First-principles data

Within rVV10, C12H8AuN5O3 [C2] (remark: doubtful) is found to have a directionally averaged hole effective mass (harmonic mean) of 2.468 m_e.
Within r²SCAN, BaCaAl4Se4Te4 [C222, no. 21] (+0.75% [010] uniaxial strain) is found to have a directionally averaged hole effective mass (harmonic mean) of 0.633 m_e, an E_strained − E_unstrained of 0.179 meV/atom and a uniaxial stress (tension positive) of 0.269 GPa.
C7H3ClN2O2 [P-1, no. 2] (at 3 GPa) was studied in r2SCAN+D3(BJ) (remark: doubtful), where its directionally averaged hole effective mass (harmonic mean) equals 2.796 m_e.
Sr10N4SeS3 [P1, no. 1] was studied in PBEsol, where its directionally averaged hole effective mass (harmonic mean) equals 1.916 m_e, its GH equals 25.12 GPa, its Hill-averaged Young's modulus equals 64.77 GPa, its Voigt-Reuss-Hill Poisson ratio ν_VRH equals 0.289 and its aggregate compressional wave velocity VP equals 4.525 km s⁻¹.
CdHfN2 [I4_1/amd, no. 141] (using the ZnHfN2 cell parameters) was studied in r²SCAN, where its directionally averaged hole effective mass (harmonic mean) equals 0.551 m_e and its median photon energy of the optical transitions equals 6.101 eV.
Mo2W2S7Te [P3m1, no. 156] (+0.8% [11-20] uniaxial strain) was studied in GFN1-xTB (tight binding), where its directionally averaged hole effective mass (harmonic mean) equals 0.896 m_e.
Within SCC-DFTB+LJ (tight binding), C28H22O2S4 [P21/c] (at 0.5 GPa) is found to have a directionally averaged hole effective mass (harmonic mean) of 3.427 m_e.
Within PBEsol+SOC, CsBaH3 [Pm-3m, no. 221] is found to have a directionally averaged hole effective mass (harmonic mean) of 0.663 m_e.
SrNiSb2O6 [R3, no. 146] (using the SrPdSb2O6 cell parameters) was studied in PBEsol, where its directionally averaged hole effective mass (harmonic mean) equals 1.238 m_e and its max. atomic spin moment ms equals 1.497 μ_B.
CBrN [I4mm, no. 107] was studied in N12 (remark: doubtful), where its directionally averaged hole effective mass (harmonic mean) equals 1.849 m_e.
C20H12F2N4O4 [C2/c, no. 15] (ε_biax = +1.5% in the (100) plane, all other strains zero) was studied in HSE06+D3(BJ) (remark: doubtful), where its directionally averaged hole effective mass (harmonic mean) equals 5.438 m_e.
silver(I) dicyanamide (AgC2N3) [Pnma, no. 62] (ε_biax = +3% in the (001) plane, all other strains zero) was studied in r²SCAN (remark: doubtful), where its directionally averaged hole effective mass (harmonic mean) equals 1.206 m_e.